Co16Al15B in Fm-3m, element: B | r2SCAN, harmonic | root-mean-square displacement of B along one axis at 298 K by r2SCAN 0.130 Å